Cs2MgSn [Cmcm] was studied in r2SCAN meta-GGA, where its density equals 3.65 g cm⁻³, its decomposition energy ΔE$_{d}$ (compound minus competing phases) equals 36 meV per atom, its atomization energy per atom equals 1.79 eV/atom and its total DOS at the Fermi energy equals 0.03 per eV per atom.
A (310)-oriented surface of spinel magnesium indium selenide was studied in r2SCAN+rVV10, where its surface energy per unit area equals 0.56 J m⁻².